First-principles data

Calculations on an O atom (neighbours Ga at 1.85 Å (which has 4 O), Zn at 1.90 Å (3 O), Zn at 1.98 Å (4 O); 3.45 Å from the defect) at an O vacancy holding one H (charge 0; as H on metal; the missing O was bonded to 4 Zn; nearest metals Zn at 1.9 Å, Zn at 1.9 Å, Zn at 1.9 Å, Zn at 2.7 Å and Zn at 2.9 Å) in amorphous Ga-Zn-O with Ga:Zn = 1:5 with r2SCAN meta-GGA (remark: not checked against measurements; a learned potential made the glass; it may ionize in a larger cell; this form is never the stable one in HSE06) yield an isotropic ¹⁷O hyperfine coupling of -60.9 MHz, a principal ¹⁷O hyperfine value (smallest in size) of -48.1 MHz, a principal ¹⁷O hyperfine value (middle in size) of -48.4 MHz and a principal ¹⁷O hyperfine value (largest in size) of -86.1 MHz.
Calculations on Zr5Pt3 (space group P63/mcm) (r2SCAN-relaxed structure) with HSE06 hybrid DFT yield a product ρλ of resistivity and mean free path (constant mean free path, along a) of 39.5 ×10⁻¹⁶ Ω m², a product ρλ of resistivity and mean free path (constant mean free path, along c) of 12.2 ×10⁻¹⁶ Ω m² and a product ρλ of resistivity and mean free path (constant mean free path, from the conductivity's mean over directions) of 22.7 ×10⁻¹⁶ Ω m².